First-principles data

Within r²SCAN, MoPt2-type WPt2 is found to have an elastic shear modulus of 148 GPa and a modulus of elasticity in tension of 384 GPa.